{"formula": "wurtzite CdO", "sg": "P6_3mc", "xc": "DFT-HSE06", "remark": "doubtful: it includes the strain energy of another functional's geometry", "E − E_ZB [meV/atom]": -14.89}
{"formula": "GaSb", "sg": "R-3m", "xc": "DFT-HSE06", "remark": "doubtful: it includes the strain energy of another functional's geometry", "E − E_ZB [meV/atom]": 90.80}
{"formula": "BeSe", "sg": "P-3m1", "xc": "RPA@r2SCAN", "E − E_ZB [meV/atom]": 124.8}
{"formula": "AlP", "sg": "P4_2/mnm", "xc": "DFT (LDA)", "E − E_ZB [meV/atom]": 75.16}
{"formula": "rock salt BeTe", "xc": "DFT-HSE06", "remark": "doubtful: it includes the strain energy of another functional's geometry", "E − E_ZB [meV/atom]": 585.6}
{"formula": "NiAs-type MgSe", "sg": "P6_3/mmc", "xc": "DFT-PBEsol", "E − E_ZB [meV/atom]": -41.45}
{"formula": "rock salt GaP", "xc": "RPA@r2SCAN", "E − E_ZB [meV/atom]": 493.0}
{"formula": "ordered Si0.5Ge0.5", "sg": "P-6m2", "xc": "rSCAN", "E − E_ZB [meV/atom]": 8.27}
{"formula": "SC16 GaAs", "xc": "r2SCANh", "remark": "doubtful: it includes the strain energy of another functional's geometry", "E − E_ZB [meV/atom]": 175.3}
{"formula": "BeO", "sg": "P4_2/mnm", "xc": "r2SCAN0", "remark": "doubtful: it includes the strain energy of another functional's geometry", "E − E_ZB [meV/atom]": 7.45}
{"formula": "CdSe", "sg": "P6_3/mmc", "xc": "DFT-r2SCAN", "remark": "doubtful: it includes the strain energy of another functional's geometry", "E − E_ZB [meV/atom]": 139.8}
{"formula": "AlSb", "sg": "P6_3/mmc", "xc": "RPA@r2SCAN", "E − E_ZB [meV/atom]": 259.1}
{"formula": "rock salt ZnO", "xc": "DFT-PBEsol", "E − E_ZB [meV/atom]": 103.4}
{"formula": "WZ AlAs", "xc": "DFT (LDA)", "E − E_ZB [meV/atom]": 5.06}